Relaxed structures from a DFT study of La on Si's site near the interface of Si4O5N2 on Si(001)

They can include metastable forms and reference structures, such as a clean host or a free molecule. Learned potentials proposed many of the starting structures, and made any amorphous part.

A periodic cell (H12LaN44O108Si307, charge -1), relaxed in HSE06:
472
Lattice="11.5491 11.5491 0 -11.5491 11.5491 0 -0.5436 -0.5228 28.8671" pbc="T T T"
O -0.692 7.444 0.193
O -0.647 18.802 0.166
O -11.079 11.215 0.296
O 3.307 11.318 0.347
O 0.394 11.362 0.333
O -8.22 11.287 0.37
Si 10.385 11.259 0.537
Si -1.248 11.427 0.507
O 5.117 6.044 0.607
Si 4.951 11.277 0.632
Si -2.284 15.354 0.558
O 5.196 17.6 0.63
Si -6.953 7.549 0.699
Si 4.56 7.562 0.672
Si -6.584 11.25 0.658
Si 2.238 15.122 0.668
O -1.922 2.716 0.794
Si 2.051 3.567 0.76
Si -6.527 14.836 0.816
Si 5.272 14.883 0.793
Si -2.127 7.512 1.036
Si -2.087 18.939 1.011
Si -3.22 3.759 1.086
Si 2.266 7.586 1.064
Si 1.85 11.356 1.141
Si 2.296 19.13 1.068
Si -9.67 11.316 1.167
O 5.575 8.094 1.83
Si -1.98 13.334 1.821
O -5.973 8.09 1.88
Si 9.735 13.064 1.945
Si -2.013 9.622 2.001
Si -6.133 16.779 2.036
Si -1.977 21.04 1.992
Si 1.804 5.541 2.11
Si -6.074 13.032 2.139
Si 5.52 13.042 2.107
Si 5.521 16.797 2.068
Si 1.827 17.066 2.06
Si -2.186 5.581 2.242
Si 1.866 13.386 2.24
Si -2.168 17.015 2.229
Si -5.998 9.676 2.332
Si 5.553 9.678 2.292
Si -9.657 13.337 2.308
Si 1.819 9.433 2.405
Si 1.847 20.954 2.442
Si 7.623 13.33 3.189
Si -3.967 13.288 3.261
Si -3.93 9.68 3.441
Si 7.629 9.667 3.409
Si -0.176 13.41 3.41
Si -4.175 17.139 3.402
Si -0.138 17.09 3.434
Si -0.099 1.791 3.529
Si -0.162 5.565 3.45
Si -4.141 5.682 3.481
Si -0.211 9.455 3.534
Si 3.68 17.107 3.531
Si 3.653 5.583 3.559
Si 3.735 13.277 3.617
Si -0.191 20.975 3.552
Si 3.705 9.571 3.748
Si -7.813 13.239 3.688
Si -7.834 9.556 3.791
Si 7.502 7.607 4.697
Si -4.05 15.205 4.742
Si 7.517 15.219 4.726
Si -0.198 7.497 4.837
Si -4.055 7.652 4.772
Si -3.968 11.517 4.842
Si -0.173 11.452 4.789
Si 7.605 11.532 4.804
Si -0.183 19.02 4.834
Si -0.165 3.703 4.884
Si 3.713 7.531 4.907
Si 11.39 11.393 4.86
Si -7.838 15.231 4.935
Si -0.16 15.242 4.87
Si 3.721 15.226 4.924
Si 3.72 19.051 4.909
Si -7.879 11.429 5.111
Si 3.673 11.457 5.051
Si -2.142 19.072 6.138
Si -2.133 3.698 6.173
Si -2.134 7.545 6.17
Si 1.739 7.541 6.2
Si -5.905 7.567 6.236
Si 5.659 7.564 6.199
Si 1.69 11.44 6.247
Si 5.69 11.426 6.217
Si 9.473 11.428 6.211
Si -2.061 11.456 6.198
Si -5.897 15.221 6.232
Si -2.129 15.249 6.166
Si 1.764 15.226 6.239
Si 5.671 15.223 6.216
Si 1.748 19.069 6.204
Si 1.756 3.688 6.252
Si -9.855 11.408 6.305
Si -5.87 11.424 6.267
Si -2.094 9.493 7.525
Si 1.722 9.485 7.538
Si 9.448 9.467 7.519
Si -2.123 17.174 7.545
Si 1.73 1.781 7.626
Si -5.888 5.619 7.567
Si -2.12 5.627 7.551
Si 1.757 5.633 7.589
Si -5.921 9.486 7.596
Si 5.633 9.491 7.558
Si -5.916 13.323 7.616
Si -2.087 13.347 7.579
Si 1.736 13.326 7.615
Si 5.641 13.315 7.591
Si 9.46 13.336 7.577
Si -5.891 17.179 7.56
Si 1.759 17.165 7.588
Si 1.727 21 7.569
Si -0.185 5.634 8.931
Si 3.708 5.637 8.922
Si -7.89 9.492 8.901
Si -3.993 9.49 8.931
Si -0.178 9.497 8.907
Si 3.662 9.498 8.87
Si 7.547 9.486 8.918
Si -7.866 13.304 8.934
Si 3.694 13.3 8.917
Si 7.545 13.304 8.947
Si -0.186 17.178 8.926
Si 3.71 17.176 8.925
Si -0.188 21.026 8.912
Si -0.182 1.779 8.964
Si -4.003 5.626 8.958
Si -4.003 13.308 8.954
Si -0.174 13.33 8.959
Si -4.007 17.178 8.953
Si -0.17 -0.164 10.313
Si -4.016 3.677 10.277
Si -0.167 3.697 10.296
Si -7.877 7.588 10.267
Si -4.005 7.578 10.289
Si -0.166 7.593 10.269
Si 3.667 7.601 10.254
Si 7.537 7.58 10.284
Si -7.887 11.384 10.297
Si -4.016 11.391 10.331
Si -0.166 11.393 10.316
Si 3.67 11.381 10.283
Si 7.533 11.387 10.323
Si -7.859 15.23 10.265
Si -4.019 15.232 10.278
Si -0.166 15.245 10.293
Si 3.695 15.22 10.261
Si -0.167 19.131 10.276
Si -2.103 3.644 11.616
Si 1.776 3.66 11.636
Si -2.074 7.608 11.63
Si 1.752 7.561 11.65
Si -5.954 7.657 11.613
Si 5.587 7.66 11.607
Si -5.944 15.233 11.625
Si -2.104 15.192 11.612
Si 1.78 15.206 11.631
Si 5.609 15.228 11.624
Si -2.081 19.154 11.627
Si -9.785 11.379 11.691
Si -5.977 11.388 11.666
Si -2.084 11.395 11.686
Si 1.772 11.379 11.684
Si 5.574 11.386 11.661
Si 9.463 11.393 11.683
Si 1.753 19.105 11.654
Si -2.056 5.614 12.837
Si -5.999 5.688 12.838
Si 5.54 5.693 12.837
Si -2.062 17.161 12.832
Si 1.76 5.59 12.957
Si -5.979 13.31 13.012
Si 5.573 13.306 13.012
Si 1.763 17.133 12.956
Si -2.099 1.762 13.051
Si 1.749 1.757 13.058
Si -9.743 9.459 13.076
Si -5.926 9.521 13.111
Si -2.095 9.494 13.076
Si 1.805 9.461 13.074
Si 5.62 9.522 13.108
Si 9.452 9.492 13.071
Si -2.1 13.312 13.051
Si 1.753 13.304 13.053
Si -4.023 5.774 14.028
Si -4.03 17.32 14.023
Si -0.206 5.438 14.245
Si -0.209 16.982 14.235
Si 3.699 5.671 14.297
Si 3.707 17.214 14.291
Si -0.183 1.71 14.436
Si -0.148 9.416 14.396
Si -4.064 13.273 14.373
Si -0.179 13.257 14.428
Si 7.487 13.275 14.375
Si -7.87 13.363 14.426
Si 3.68 13.357 14.424
Si -0.149 20.963 14.391
Si -7.832 9.455 14.518
Si 3.714 9.454 14.517
Si -3.988 9.623 14.515
Si 7.559 9.622 14.508
Si -4.212 3.863 15.275
Si -4.224 15.409 15.269
Si -0.121 7.359 15.527
Si -0.124 18.903 15.515
Si -4.011 7.539 15.578
Si -4.017 19.086 15.569
Si 3.604 3.809 15.733
Si 3.61 15.352 15.728
Si -0.267 3.615 15.829
Si -7.799 7.461 15.85
Si -11.736 11.311 15.796
Si -0.189 11.315 15.797
Si -7.811 11.45 15.8
Si 3.728 11.445 15.802
Si -0.271 15.159 15.818
Si 3.739 7.466 15.859
Si 7.615 11.534 16.047
Si -3.933 11.538 16.052
Si -2.484 3.859 16.748
Si -2.491 15.4 16.735
Si -2.061 7.07 16.771
Si -5.933 15.994 16.776
Si 5.62 15.994 16.774
Si -2.066 18.612 16.755
Si -5.759 6.793 16.937
Si 5.784 6.794 16.929
Si 1.694 6.869 16.917
Si 1.702 18.401 16.886
Si 1.741 11.742 17.004
Si -9.8 11.758 16.989
H 1.726 13.241 16.995
H -9.823 13.257 16.965
Si 1.698 15.91 17.037
Si 1.7 4.369 17.055
Si -5.979 11.513 17.308
Si 5.565 11.507 17.3
N -2.257 5.422 17.424
N -2.266 16.964 17.404
Si -1.876 11.513 17.462
Si 9.671 11.495 17.459
O -3.258 2.746 17.757
O -3.267 14.299 17.756
O 1.39 7.822 18.226
O -6.193 10.117 18.204
O 5.346 10.117 18.203
O 1.41 19.346 18.199
O -5.521 15.499 18.321
O 6.033 15.496 18.317
N -1.791 7.636 18.403
O -2.079 10.233 18.436
O 9.443 10.213 18.423
N -5.916 12.897 18.422
N 5.626 12.896 18.405
N -1.803 19.173 18.387
O -1.314 1.072 18.537
O 1.978 3.712 18.541
O -5.255 6.972 18.493
O 6.286 6.977 18.485
O -1.32 12.667 18.522
O 1.966 15.266 18.53
Si -4.664 14.148 18.591
Si 6.885 14.141 18.579
Si -1.87 17.555 18.938
Si -1.856 6.017 18.958
Si -9.708 11.503 19.316
Si 1.83 11.501 19.338
Si -2.168 8.943 19.405
Si -2.179 20.475 19.394
O -0.433 5.462 19.488
Si -7.126 9.944 19.547
Si 4.415 9.947 19.547
O -0.442 17 19.462
O -8.124 8.661 19.558
O 3.41 8.672 19.567
N -7.998 11.445 19.599
N 3.542 11.449 19.594
Si 1.818 19.909 19.646
Si 1.805 8.369 19.681
Si -7.024 12.872 19.787
Si 4.516 12.875 19.768
N 1.036 1.485 19.925
Si -4.413 7.077 19.879
N -10.37 9.977 19.946
N 1.031 13.043 19.929
Si -4.426 18.618 19.873
Si -0.684 1.287 20.037
Si 1.906 3.041 20.02
N -3.756 8.682 20
N 7.789 8.668 20.007
N 1.178 9.99 20.023
Si -0.693 12.871 20.024
Si 1.905 14.597 20.009
N -3.068 5.951 20.136
O -4.162 13.873 20.093
O 7.376 13.857 20.081
N -3.082 17.484 20.117
N 3.465 14.08 20.548
N -8.085 14.066 20.565
O 1.349 7.109 20.682
O -1.179 9.032 20.739
O 1.343 18.657 20.655
O -1.169 20.555 20.707
Si 0.434 5.712 20.843
O -6.14 9.716 20.806
O 5.403 9.713 20.802
O 7.543 11.247 20.81
O -4.002 11.26 20.804
Si 0.425 17.263 20.811
O -1.448 2.453 20.864
H 6.119 6.844 20.915
H -5.416 6.861 20.925
O -0.947 11.538 20.887
O 10.663 11.512 20.938
O -1.412 14.035 20.9
O 1.305 4.294 20.961
O 1.306 15.854 20.952
Si 7.005 9.743 21.067
Si -4.537 9.756 21.062
Si -0.062 21.688 21.123
Si -0.101 10.195 21.157
Si -4.517 12.746 21.224
Si 7.012 12.732 21.21
N -6.195 12.716 21.333
N 5.336 12.703 21.312
Si -2.537 5.665 21.745
Si -2.556 17.209 21.725
N -0.82 17.436 22.028
N -0.808 5.899 22.059
H -8.651 12.05 22.072
H 2.869 12.089 22.066
Si -7.687 13.153 22.068
Si 3.859 13.167 22.051
Si -2.339 2.659 22.228
O -2.921 4.161 22.192
O -2.935 15.713 22.195
Si -2.312 14.231 22.26
O -3.571 13.217 22.445
O 7.924 13.229 22.437
O -3.474 6.701 22.57
O -4.223 9.285 22.592
O 7.3 9.267 22.597
O -10.863 10.174 22.566
O 0.551 10.382 22.637
O -3.486 18.247 22.551
Si -4.321 7.843 23.322
Si 7.202 7.82 23.323
O 5.615 7.447 23.375
O -5.913 7.482 23.369
O -1.441 2.393 23.514
O -7.621 13.58 23.636
O 3.956 13.597 23.62
O -1.41 14.032 23.575
H 1.209 16.281 23.735
Si -0.633 17.712 23.725
Si -0.601 6.173 23.764
H 1.083 4.601 23.896
Si -10.526 10.784 24.059
Si 1.001 10.918 24.129
O -0.8 19.288 24.096
O -0.768 7.75 24.15
O -0.104 0.333 24.301
H -4.461 4.446 24.341
O -8.327 8.107 24.346
O 3.223 8.139 24.334
O 2.503 11.519 24.338
N 0.812 17.008 24.314
N 0.827 5.467 24.35
O -9.089 11.498 24.362
H -4.526 15.923 24.376
O -1.956 17.081 24.443
O -1.947 5.55 24.46
O 0.03 12.127 24.562
Si 4.689 7.542 24.701
Si -6.842 7.553 24.69
Si -0.987 1.562 24.826
N -3.73 7.789 24.931
Si -8.016 12.601 24.918
Si 3.589 12.597 24.894
Si -1.066 13.239 24.937
N -3.748 19.301 24.926
N 0.866 9.533 25.105
N 0.877 20.993 25.108
N -4.423 4.978 25.199
N -4.484 16.505 25.199
O -6.943 6.06 25.345
Si -3.17 6.144 25.342
Si -3.205 17.637 25.322
O 4.584 6.067 25.393
Si -0.666 8.836 25.356
O -1.791 9.997 25.365
O -6.696 11.815 25.442
O 4.914 11.813 25.398
Si -0.649 20.287 25.369
Si 2.177 8.533 25.534
O 9.778 9.881 25.504
Si -9.36 8.476 25.561
O -2.345 12.521 25.624
O 9.286 12.463 25.669
O -0.281 2.572 25.797
N -6.185 8.645 25.843
N 5.367 8.648 25.837
Si 1.237 5.586 26.043
Si -4.506 8.876 26.049
N -4.299 10.599 26.041
O -0.489 14.315 25.982
Si 1.314 17.08 25.964
Si 7.049 8.844 26.053
N 7.286 10.567 26.06
O -8.552 13.539 26.113
O 3.052 13.506 26.117
Si -5.825 5.19 26.154
O 1.768 7.129 26.189
Si -2.663 11.059 26.244
Si -5.863 16.714 26.197
O 1.812 18.594 26.218
Si 8.923 11.01 26.304
O 2.409 4.527 26.431
O 2.446 16.002 26.37
O 2.945 9.417 26.641
Si 5.925 11.482 26.644
O -8.611 9.349 26.681
Si -5.663 11.493 26.669
N 5.076 15.262 26.731
O -0.642 19.439 26.738
O -0.765 8.14 26.799
N -6.532 15.264 26.836
N -2.695 17.717 26.939
Si 3.3 3.328 27.02
N -2.674 6.182 26.979
Si 3.398 14.848 26.995
N -0.024 16.784 27.012
N -0.076 5.437 27.054
Si -7.112 9.11 27.203
Si 4.428 9.133 27.18
O 6.478 12.89 27.237
O -5.144 12.883 27.316
O -5.271 6.077 27.405
Si -0.418 15.144 27.362
O -5.27 17.593 27.441
Si -1.105 18.045 27.43
La -1.427 3.469 27.458
Si -1.073 6.685 27.454
O -4.094 8.412 27.552
O 7.448 8.382 27.565
O -2.313 11.022 27.834
Si 6.095 14.366 27.827
N -6.464 10.546 27.902
N 5.086 10.572 27.88
O 9.252 10.993 27.901
Si -3.945 6.832 27.965
Si -5.579 14.322 27.967
Si -3.932 18.348 27.955
O 4.335 7.933 28.242
O -1.752 15.073 28.239
O -4.033 3.544 28.252
O -7.169 7.912 28.268
O 0.689 14.416 28.27
H 1.203 7.284 28.573
O -4.224 14.966 28.583
H 1.219 18.848 28.584
O 0.215 2.852 28.734
N -8.543 14.532 28.717
N 3.221 14.561 28.712
